PBE predicts that the (112̄0) face of ordered PbSe₀.₅Te₀.₅ in R3̄m, no. 166 (9.0 Å thick) has a surface energy of 0.24 J/m2. SevenNet-l3i5+D3(BJ) (machine-learned potential) predicts that the (100) face of stishovite (SiO₂) (12.6 Å thick) has a surface energy of 1.55 J/m2. In the lab, SiO2 (amorphous) shows a mean surface energy of 0.259 J/m² (296 K, surface in air, HF solution calorimetry).